First-principles data

Calculations on Sn8SSe7 (Pm) with rev-vdW-DF2 yield a ρ of 5.921 g/cc, a mean distance to the closest neighbouring atom of 2.758 angstrom, a unit cell dimension a of 8.847 angstrom, a unit-cell edge length b of 4.183 angstrom, a c-axis lattice parameter of 11.63 angstrom and a conventional unit-cell parameter β of 90.01 deg.

Calculations on Bi4P2Te5Se (P3m1, #156) with PBE+D3(BJ) yield a ρ of 7.676 g/cc, a mean distance to the closest neighbouring atom of 2.926 angstrom, a unit cell dimension a of 4.185 angstrom, a c-axis lattice parameter of 23.03 angstrom and an average distance from the P site to its first coordination shell of 2.815 angstrom.

With r2SCAN meta-GGA, we obtain for Ti2SnPb3O9 (Cmmm, #65) a ρ of 8.534 g/cc, a mean distance to the closest neighbouring atom of 2.100 angstrom, a unit cell dimension a of 5.642 angstrom, a unit-cell edge length b of 16.91 angstrom, a c-axis lattice parameter of 3.997 angstrom and a mean bond length between the Sn site and its 6 nearest neighbours of 2.038 angstrom.

Calculations on Mo3Sn2Ge5 (I-4m2, #119) with DFT (PBEsol) yield a ρ of 6.420 g/cc, a mean distance to the closest neighbouring atom of 2.513 angstrom, a unit cell dimension a of 4.712 angstrom, a c-axis lattice parameter of 20.70 angstrom and a mean bond length between the Mo site and its 4 nearest neighbours of 2.467 angstrom.

With DFT (PBE), we obtain for Heusler MnNi2Sn (Fm-3m) a ρ of 8.693 g/cc, a mean distance to the closest neighbouring atom of 2.623 angstrom, a unit cell dimension a of 6.059 angstrom and a mean bond length between the Ni site and its 8 nearest neighbours of 2.623 angstrom. Experiment gives it a = 6.046 Å (L2_1 Heusler austenite).

With DFT (PBE), we obtain for Ti2SrSnO6 (P4/mmm, #123) a ρ of 5.395 g/cc, a mean distance to the closest neighbouring atom of 2.132 angstrom, a unit cell dimension a of 3.941 angstrom, a c-axis lattice parameter of 7.889 angstrom and a mean bond length between the Sn site and its 12 nearest neighbours of 2.800 angstrom.

With r2SCAN meta-GGA, we obtain for rock salt CdTe ([110] axis strained uniaxially by -2.25%) a ρ of 7.130 g/cc, a mean distance to the closest neighbouring atom of 3.025 angstrom, a minimum first-shell distance around Cd of 3.025 angstrom, a first-shell Cd bond distance (max.) of 3.056 angstrom and a mean strain normal to the load axis of 0.766 %. Measurements on unstrained CdTe (F-43m) find a density of 5.9 g/cm³ (298 K).

Calculations on BAlNAs (Pmc21, #26) with DFT (PBEsol) yield a ρ of 4.248 g/cc, a mean distance to the closest neighbouring atom of 1.802 angstrom, a unit cell dimension a of 3.329 angstrom, a unit-cell edge length b of 5.889 angstrom, a c-axis lattice parameter of 5.053 angstrom and a mean bond length between the As site and its 2 nearest neighbours of 2.140 angstrom.